Within optB88-vdW//rev-vdW-DF2, the elementary step SiH3CH3* → SiH2CH3* + H* on the Si termination of tetragonal MoSi2(112) at 16.9 nm⁻² F precoverage (surface cell area 1.24 nm²) (remark: not checked against measurements; the surface itself rearranges; the layer rearranges into a higher form than its reference, and a lower one may exist; an adsorbed state may be short-lived; the layer has a lower arrangement that the search missed; may include a further rebuilding of the surface) is found to have a surface reaction energy ΔE, each adsorbate in its own cell of 0.53 eV. Within r²SCAN+rVV10, the reaction Sn-O + HBr → Sn-Br + H-O of one molecule with one Sn-O bond in vitreous SnO2 (single typical site: bond length 2.06 Å, Sn under attack with 5 O neighbors, departing O with 3 Sn neighbors and angles to the bond of 119° and 131°) (remark: this method missed its lab check on reaction energies; a learned potential made the glass; other bonds change too; the search is unsure in glasses with a metal; the molecule falls apart with no barrier) is found to have a ΔEr with respect to the isolated gas molecule and the empty glass host (exothermic if < 0) of 2.85 eV. Within r²SCAN on r²SCAN+rVV10 geometries, the reaction Nb-O + CH3OH → Nb-OCH3 + H-O of one molecule with one Nb-O bond in vitreous Nb2O5 (3-bond average, typical sites) (remark: the same calculation in r2SCAN+rVV10 missed its lab check on reaction energies; a learned potential made the glass; the search is unsure in glasses with a metal; at some sites the attacked bond doesn't fully break; the search may have missed a lower form; at some sites it includes a lasting rearrangement of the glass) is found to have a ΔEr with respect to the isolated gas molecule and the empty glass host (exothermic if < 0) of 0.71 eV. The reaction Se-Se + H2O → Se-OH + H-Se of one molecule with one Se-Se bond in amorphous As2Se3 (at one 2.31 Å bond picked as typical, with the attacked Se bonded to 1 Se and 1 As, and the leaving Se to 1 Se and 1 As at an angle of 103° to the bond) was studied in r²SCAN+rVV10 (remark: this method missed its lab check on reaction energies; a learned potential made the glass), where its ΔEr with respect to the isolated gas molecule and the empty glass host (exothermic if < 0) equals 1.02 eV. Within RPBE//rev-vdW-DF2, the reaction Hf(NH2)(Cp)* → Hf(NH2)* + (Cp)* on Hf/N-terminated HfN(100) (remark: this method puts whole depositions too far uphill) is found to have a surface reaction energy ΔE, each adsorbate in its own cell of 1.51 eV. Within optB88-vdW//rev-vdW-DF2, the elementary step SiClCH3* → SiCH3* + Cl* at the Si/Ti-terminated (0001) surface of Ti5Si3 (remark: not checked against measurements; the program warned about an electronic state) is found to have a surface reaction energy ΔE, each adsorbate in its own cell of -1.06 eV. Within RPBE//rev-vdW-DF2, the reaction SiN(CH3)2* + H* → HN(CH3)2* + Si* on Si-terminated HfSi(210) (axes b < c < a) (remark: not checked against measurements) is found to have a surface reaction energy ΔE, each adsorbate in its own cell of -0.36 eV. The reaction Zr-O + H2 → Zr-H + H-O of one molecule with one Zr-O bond in vitreous Zr2Al2O7 (single reaction site chosen for low E_product, 2 Å bond, first shell of attacked Zr: 6 O, of leaving O: 3 Zr, θ at O = 103° and 126° relative to the bond) was studied in rev-vdW-DF2 on r²SCAN+rVV10 geometries (remark: the same calculation in r2SCAN+rVV10 missed its lab check on reaction energies; a learned potential made the glass; other bonds change too; the search is unsure in glasses with a metal; the attacked bond doesn't fully break), where its ΔEr with respect to the isolated gas molecule and the empty glass host (exothermic if < 0) equals 0.62 eV. the reaction CH3OH* → CH3O* + H* on Mo(110) precovered with 12.5 CO per nm² (1.12 nm² cell) was studied in RPBE//rev-vdW-DF2 (remark: not checked against measurements), where its surface reaction energy ΔE, each adsorbate in its own cell equals -0.45 eV. Within PBE0-D3(BJ) on r²SCAN+rVV10 geometries, the reaction B-N + HBr → B-Br + H-N of one molecule with one B-N bond in amorphous SiBCN (hydrogen content 8 at.%, cell composition Si28B24N54C8H10) (3-bond average, typical sites) (remark: the same calculation in r2SCAN+rVV10 missed its lab check on reaction energies; the glass is a bond-switching model; this glass's gap and easiest reactions may be those of defects; many such bonds gave no path; at some sites the attacked bond doesn't fully break) is found to have a ΔEr with respect to the isolated gas molecule and the empty glass host (exothermic if < 0) of -0.06 eV. the SiF3I* → SiF3* + I* step on ZrSi2(021) with Si termination and axes c < a < b was studied in optB88-vdW//rev-vdW-DF2 (remark: not checked against measurements), where its surface reaction energy ΔE, each adsorbate in its own cell equals -1.73 eV. Within RPBE//r²SCAN+rVV10, the etch step *OH + *OH → *O + H2O(g) (H2O forming from OH and a neighbouring OH; once the site has reacted with 2 HBr) on clean (110) surface of IrO2 (1.20 nm² surface cell) (remark: not checked against measurements; the initial surface may have a lower form) is found to have a reaction energy to the adsorbed products, before desorption of 1.37 eV.